DFT results

cubic NTi in Fm-3m, (100) cleavage through a layer of substitutional Mn on Ti sites, 1 Mn per 4 primitive 2D cells (2.79 nm⁻²), neutral cell, 2.12 Å interlayer gap at the cut, mixed Ti/N termination on both sides, Mn at the relaxed free surface after fracture by r2SCAN meta-GGA → work function (of the face with Mn) 2.86 eV
Co in P63/mmc, (20-23) surface, unreconstructed, terrace ending in a close pair of planes, vicinal to (10-11), lowest-energy edge termination in PBEsol, whose least coordinated atom is Co with 7 neighbours by LDA on rescaled PBEsol geometries (remark: not checked against measurements) → work function 5.05 eV [experiment: Co (hcp, P63/mmc): work function = 5 eV]
cubic Mo in Im-3m, (100) cleavage through a layer of substitutional Bi on Mo sites, 1 Bi per 4 primitive in-plane unit cells (planar density 2.52 × 10¹⁴ cm⁻²), electrically neutral cell, cleaved between layers initially 1.58 Å apart, Bi on the relaxed fracture surface by r2SCAN meta-GGA (remark: r2SCAN probably overstates the clean faces' magnetism) → work function (of the face with Bi) 3.49 eV